DFT results

Task: estimate the r2SCAN with HSE06 band edges result for interstitial Li in diamond-cubic Ge (space group Fd-3m) (in the growth that favours it most, with chemical potentials relative to the elements of -0.6 eV for Li) (remark: an unsure finite-size correction; a lower state may be missing; not checked against measurements).
Answer: E$_{form}$ at the VBM (q = +1) 0.25 eV and defect formation enthalpy with the Fermi energy at midgap 0.63 eV

Q: What does r2SCAN+rVV10 with HSE06 band edges + a hydrogenic model with r2SCAN's band mass give for Mg on As's site in As2Se3 (space group C2/m) (on the 4i site with 6 Se neighbours at a mean 2.68 Å, in the growth that favours it most, with chemical potentials relative to the elements of -2.88 eV for Mg and -0.2 eV for As) (remark: not checked against measurements)?
A: The E$_{form}$ at the VBM (q = 0) is 0.54 eV.